Calculated properties

crystal, space group, functional, remark, result
tetragonal RhCuAl3, I4mm, LDA, doubtful: it includes the strain energy of another functional's geometry, E_form -0.5 eV atom⁻¹
tetragonal K2Mg2SbBi, P4mm, r²SCAN, -, computed bandgap energy 1.4 eV